Calculated properties

beta-silicon nitride, Pt_i, charge -1, spin 1/2, about C3h symmetry, nucleus: N with 3 Si at 1.73 to 1.74 Å, 5.99 Å from the atom with the most spin, mean of 6 alike by r²SCAN on HSE06 geometries (remark: this charge is never the stable one) -> quadrupolar coupling constant C_Q for nitrogen-14 -2.33 MHz, spin density integrated over the atom's Voronoi cell 0.002 electrons